TaH₂Cl₂ + Cl⁻ channel of DEA to gaseous TaH₂Cl₃
functional: ωB97M-V//ωB97X-D3(BJ)
remark: not checked against measurements
0 K thermochemical limit for the reaction: 0.49 eV

gas-phase ion-pair formation e⁻ + MnMe(CO)4 → MnMe(CO)3⁻ + CO⁺ + e⁻
functional: ωB97M-V//ωB97X-D3(BJ)
remark: not checked against measurements; the double hybrid and the other functionals disagree
0 K thermochemical limit for the reaction: 13.94 eV

the gas-phase dissociative electron attachment e⁻ + SiH3OO → O2⁻ + SiH3, parent molecule: silylperoxyl radical
functional: r2SCAN-D4//ωB97X-D3(BJ)
remark: not checked against measurements
0 K thermochemical limit for the reaction: 1.60 eV

dissociative attachment (e + GaCl → Ga + Cl⁻, gas phase)
functional: ωB97M-V//ωB97X-D3(BJ)
remark: not checked against measurements
0 K thermochemical limit for the reaction: 1.17 eV

gas-phase ion-pair formation e⁻ + AlCl2(NMe2) → AlCl(NMe2)⁺ + Cl⁻ + e⁻
functional: B2GP-PLYP-D3(BJ)//ωB97X-D3(BJ)
remark: not checked against measurements
0 K thermochemical limit for the reaction: 8.60 eV

gas-phase reaction e + RuBr(CO)₃ → CO⁺ + RuBr(CO)₂ + 2e
functional: r2SCAN-D4//ωB97X-D3(BJ)
remark: not checked against measurements
0 K thermochemical limit for the reaction: 15.18 eV

the gas-phase dissociative electron attachment e⁻ + SiF2(OH) → SiF2 + OH⁻
functional: PBE0-D3(BJ)//ωB97X-D3(BJ)
remark: not checked against measurements
0 K thermochemical limit for the reaction: 1.87 eV

gas-phase reaction e + La(OH)₃ → OH⁺ + La(OH)₂ + 2e
functional: PBE0-D3(BJ)//ωB97X-D3(BJ)
remark: not checked against measurements
0 K thermochemical limit for the reaction: 17.95 eV

electron-impact cracking of GeCl₃(NSi₂H₆) gas to GeCl₃⁺ + NSi₂H₆ + 2e⁻
functional: r2SCAN-D4//ωB97X-D3(BJ)
remark: not checked against measurements
0 K thermochemical limit for the reaction: 12.08 eV

the gas-phase dissociative electron attachment e⁻ + Ga(SiH3)2 → Ga(SiH3)⁻ + SiH3
functional: ωB97M-V//ωB97X-D3(BJ)
remark: not checked against measurements
0 K thermochemical limit for the reaction: 0.85 eV

the gas-phase ion-pair formation e⁻ + Ge(OH)(hfac) → Ge(hfac)⁺ + OH⁻ + e⁻, hfac: hexafluoroacetylacetonato
functional: B2GP-PLYP-D3(BJ)//ωB97X-D3(BJ)
remark: not checked against measurements
0 K thermochemical limit for the reaction: 9.15 eV

Os⁺ production in the gas phase through e⁻ + OsCl → Os⁺ + Cl + 2e⁻
functional: ωB97M-V//ωB97X-D3(BJ)
remark: not checked against measurements; includes a large, rough spin-orbit shift
0 K thermochemical limit for the reaction: 12.07 eV